Computed values

aluminum oxide Al₂O₃, O recoil, structure: corundum, PKA coordination: 4 Al, cell: 190 atoms, temperature: 0 K, recoil angle to a bond axis: ~3° (away from that neighbor), angle from head-on to a bonded neighbor: 45°, angle to c axis: 60°, impact parameter: 1.0 Å (O atom 4.5 Å ahead) by r2SCAN molecular dynamics (remark: this method missed its lab check in oxides; from the kinematics of one head-on collision with a free atom) → minimum Xe ion energy to give the threshold recoil (for any lasting damage) 88.3 eV, minimum electron energy to give the threshold recoil (for any lasting damage) 207 keV
aluminum nitride AlN (P6₃mc), N recoil, WZ, PKA coordinated by 4 Al, 192 atoms, 0 K, [0.45 -1 0.55 0.56] recoil, 32° to a PKA→bonded neighbor vector, impact parameter b = 1.0 Å for Al 1.6 Å downrange by r2SCAN molecular dynamics (remark: not checked against measurements; from the kinematics of one head-on collision with a free atom) → minimum Xe ion energy to give the threshold recoil (for any lasting damage) 62.0 eV, minimum electron energy to give the threshold recoil (for any lasting damage) 123 keV
ordered Si₀.₅Ge₀.₅ (F-43m), Si recoil, primary knock-on atom with 4 bonds to germanium, 0 K simulation cell of 144 atoms, launched roughly 3° off [100] and 53° from head-on toward a bonded neighbor, launch line passing 1.8 Å from the germanium atom 4.2 Å ahead by r2SCAN molecular dynamics (remark: not checked against measurements; from the kinematics of one head-on collision with a free atom) → minimum Xe ion energy to give the threshold recoil (for any lasting damage) 31.0 eV, minimum electron energy to give the threshold recoil (for any lasting damage) 194 keV
HfO2, recoiling O atom, monoclinic baddeleyite structure, axes a < b < c, β = 99°, bonded to 4 Hf, 192-atom cell at 0 K, kicked along [1 0.07 0.37], 61° from pointing at a bonded neighbour, on a line that passes 0.9 Å from the O atom 2.8 Å ahead by r2SCAN molecular dynamics (remark: this method missed its lab check in oxides; from the kinematics of one head-on collision with a free atom) → minimum Xe ion energy to give the threshold recoil (for any lasting damage) 67.1 eV, minimum electron energy to give the threshold recoil (for any lasting damage) 163 keV